Calculated properties

Crystal & Space group & System & Method & Work function [eV] \\
\hline
CoPtSi & Pnma & (001) surface & r²SCAN & 4.9 \\
Be2PdO3 & P42/mmc & (101) surface & r²SCAN & 5.5 \\